Computed values

According to r2SCAN meta-GGA, tetragonal PdSrGeSi₂ (space group I4mm) has an ε′(633 nm) of 1.6 and a dielectric loss factor ε″ at 633 nm wavelength of 12.

At the r2SCAN meta-GGA level, monoclinic RuTa₂P₆O₂₁ (space group P2₁/c) shows a ΔEf of -2.39 eV per atom.

At the r2SCAN+rVV10 level, tetragonal Sr(OH)Cl·2H₂O (space group P4/nmm) shows a NN O–H separation of 0.96 angstrom, a NN Sr–O separation of 2.62 angstrom and a NN Sr–Cl separation of 2.98 angstrom.

At the r2SCAN meta-GGA level, hexagonal LaS₃H₃ (space group P6₃/m) shows a ΔEf of -1.03 eV per atom.

According to r2SCAN meta-GGA, Ni7In2GaAs2 (space group C2/m) has a mean net atomic charge of Ni from Bader analysis of -0.13 e, a mean net atomic charge of In from Bader analysis of 0.49 e, a mean net atomic charge of Ga from Bader analysis of 0.43 e and a mean net atomic charge of As from Bader analysis of -0.23 e.

According to r2SCAN meta-GGA, trigonal Ta₂PaK₃O₉ (space group P-3m1) has a hole effective mass in the ab plane of 2.1 m_e and a c-axis hole effective mass of 2.1 m_e.

At the r2SCAN+U level, cubic VTa₃Ba₄O₁₂ (space group Im-3m) shows a reflectance at 450 nm of 7 %, a reflectance at 550 nm of 6 %, a reflectance at 633 nm of 57 % and a reflectance at 650 nm of 60 %.

At the r2SCAN+rVV10 level, cubic Ca₃RbCs₄Br₁₂ (space group Im-3m) shows a cesium 5p occupation number per atom of 6.0, a centre of gravity of the occupied Cs 5p states with respect to the Fermi energy of -6.65 eV, a rubidium 4p occupation number per atom of 6.0, a centre of gravity of the occupied Rb 4p states with respect to the Fermi energy of -8.24 eV, a bromine 4p occupation number per atom of 5.7 and a centre of gravity of the occupied Br 4p states with respect to the Fermi energy of -0.84 eV.

According to r2SCAN+rVV10, trigonal PaTlCsCl₆ (space group P-31c) has a μ_0M_s of 0.037 T.

According to r2SCAN meta-GGA, Sc3Zr2Cu3 (space group Immm) (remark: metallic, and in good metals electrons carry most of the heat) has a Pugh's ratio B/G of 2.33, a speed of sound (longitudinal) of 5.09 km s⁻¹, a transverse sound velocity of 2.66 km s⁻¹, a Debye velocity of 2.97 km s⁻¹, a Debye temperature θD of 334 K and a κph,min of 0.82 W/(m·K).

According to r2SCAN meta-GGA, tetragonal AgTiZr₂C (space group P4/mmm) has a mean net atomic charge of Zr from Bader analysis of 1.52 e, a mean net atomic charge of Ti from Bader analysis of 1.28 e, a mean net atomic charge of Ag from Bader analysis of -1.92 e and a mean net atomic charge of C from Bader analysis of -2.40 e.

According to r2SCAN meta-GGA, orthorhombic NiNbAs (space group Pnma) has an ε′(633 nm) of 5.6 and a dielectric loss factor ε″ at 633 nm wavelength of 21.

According to r2SCAN meta-GGA, rhombohedral SrAm₂P₂O₈ (space group R-3m) has an avg. Bader vol. (Sr) of 16.3 Å^3, an avg. Bader vol. (Am) of 19.2 Å^3, an avg. Bader vol. (P) of 2.7 Å^3 and an avg. Bader vol. (O) of 13.5 Å^3.

At the r2SCAN meta-GGA level, orthorhombic NaAgN₂O₄ (space group Fdd2) shows a slope of Eg versus pressure of -157 meV/GPa, a computed band gap volume deformation potential of 3.34 eV, a computed direct-gap volume deformation potential aV of 2.95 eV and a hydrostatic bulk modulus of 21.3 GPa.

At the r2SCAN meta-GGA level, tetragonal Ag₃MgSr₂Ge₄ (space group P-4m2) shows an avg. Bader vol. (Sr) of 19.6 Å^3, an avg. Bader vol. (Mg) of 6.9 Å^3, an avg. Bader vol. (Ag) of 23.4 Å^3 and an avg. Bader vol. (Ge) of 26.2 Å^3.

According to r2SCAN meta-GGA, trigonal Nb₂Ti₂La₂Ba₃O₁₅ (space group P-3m1) has a ΔEf of -3.38 eV per atom.

According to r2SCAN meta-GGA, orthorhombic Ga₂Ba₃Ge₃ (space group Cmcm) has a barium 5p occupation number per atom of 5.9, a centre of gravity of the occupied Ba 5p states with respect to the Fermi energy of -14.13 eV, a gallium 4s occupation number per atom of 1.2, a centre of gravity of the occupied Ga 4s states with respect to the Fermi energy of -6.69 eV, a gallium 4p occupation number per atom of 2.3 and a centre of gravity of the occupied Ga 4p states with respect to the Fermi energy of -3.65 eV.

At the HSE06 hybrid DFT level, tetragonal PbSr₅P₂ (space group I4/mcm) shows a computed VBM–CBM gap of 0.00 eV.

At the r2SCAN meta-GGA level, rhombohedral Rh₃MnNa₃S₈ (space group R-3m) shows a me* (∥ ab) of 0.74 m_e and an effective mass of electrons along the crystallographic c axis of 1.2 m_e.

At the r2SCAN meta-GGA level, triclinic Al₂GaB₂₈ (space group P1) shows an avg. Bader vol. (Ga) of 12.9 Å^3, an avg. Bader vol. (Al) of 4.2 Å^3 and an avg. Bader vol. (B) of 8.0 Å^3.

According to r2SCAN+rVV10, tetragonal CoNiSe₂ (space group P-4m2) has an average volume per atom of 18.3 Å3/atom.

At the r2SCAN meta-GGA level, tetragonal GaRu₂La₅ (space group I4/mcm) shows an unscreened plasma frequency of 2.32 eV, a vF,rms of 2.35 ×10⁵ m/s, a resistivity–mean free path product (ρλ) of 23.7 ×10⁻¹⁶ Ω m², a ħω_p,min of 1.99 eV, a largest principal plasma frequency of 2.47 eV and a resistivity–mean free path product along the best axis of 20.8 ×10⁻¹⁶ Ω m².

According to r2SCAN meta-GGA, monoclinic GdNaP₄O₁₂ (space group P2₁/c) has a Gd quadrupolar coupling magnitude of 340 MHz and a highest Gd NQR frequency of 182 MHz.

According to r2SCAN+rVV10, monoclinic C₅H₁₂BaCl₂O₁₁P₂ (space group C2/m) has a distance to the convex hull of 195 meV atom⁻¹, a cohesive energy (E_coh) of 4.51 eV per atom and a density of 2.33 g/cm3.

At the r2SCAN meta-GGA level, monoclinic SrSbO₂F (space group P2₁/m) shows an avg. Bader vol. (Sr) of 17.4 Å^3, an avg. Bader vol. (Sb) of 25.6 Å^3, an avg. Bader vol. (O) of 15.8 Å^3 and an avg. Bader vol. (F) of 18.7 Å^3.

According to r2SCAN meta-GGA, orthorhombic Al₅Pd₂La (space group Immm) has a lanthanum 5d occupation number per atom of 2.1, a centre of gravity of the occupied La 5d states with respect to the Fermi energy of -2.34 eV, a lanthanum 4f occupation number per atom of 0.2, a centre of gravity of the occupied La 4f states with respect to the Fermi energy of -1.62 eV, a palladium 4d occupation number per atom of 9.3 and a centre of gravity of the occupied Pd 4d states with respect to the Fermi energy of -4.37 eV.

According to r2SCAN meta-GGA, monoclinic Au₅Cr (space group C2/m) has an avg. Bader vol. (Cr) of 11.4 Å^3 and an avg. Bader vol. (Au) of 18.4 Å^3.

At the r2SCAN meta-GGA level, hexagonal SnAgY (space group P-62m) shows a ΔEf of -0.65 eV per atom.

According to r2SCAN meta-GGA, ScAuZn3 (space group Imm2) has an interband ε2 at 0.5 eV of 24, an interband ε2 at 0.75 eV of 34, an interband ε2 at 1 eV of 39, an interband ε2 at 1.25 eV of 28, an interband ε2 at 1.5 eV of 23 and an interband ε2 at 2 eV of 19.

At the r2SCAN meta-GGA level, monoclinic Sn₄Ga₂Ca₃ (space group C2/m) shows a calcium 3d density of states at the Fermi energy per eV per calcium atom of 0.24, a gallium 4s density of states at the Fermi energy per eV per gallium atom of 0.023, a gallium 4p density of states at the Fermi energy per eV per gallium atom of 0.20, a tin 5s density of states at the Fermi energy per eV per tin atom of 0.023 and a tin 5p density of states at the Fermi energy per eV per tin atom of 0.48.

At the HSE06 hybrid DFT level, rhombohedral YLi₂NaCl₆ (space group R3) shows a computed VBM–CBM gap of 6.62 eV.

According to r2SCAN meta-GGA, BaCaAlF7 (space group P2/c) has an electron m* at 5° relative to the c axis of 0.58 m_e and an electron mass transverse to that direction of 0.53 m_e.